Computed values

formula & case & theory & remark & free-surface minus interface segregation energy per solute atom (Rice-Wang, negative = embrittling), with the most stable site on either fracture surface [eV] \\
\hline
Mo at the Σ7 (21-30)[0001] symmetric tilt grain boundary in hcp Ru & one solute atom per 0.61 nm² & RPBE & only its sign in r2SCAN was checked against measurements; the host has moments that may be an artifact & 0.02 \\